First-principles data

formula	case	functional	remark	min. d(C–Cu), adsorbate C to surface Cu [Å]	min. d(C–Cl), adsorbate C to surface Cl [Å]	largest C-F bond length change, adsorbed minus free molecule [Å]
CF₂ adsorbed on Cu(100) with 0.5 ML Cl in fourfold hollow sites, c(2×2)	0.99 intact molecules per nm²	r2SCAN+rVV10	a bond of the surface opens	2.01	1.93	0.042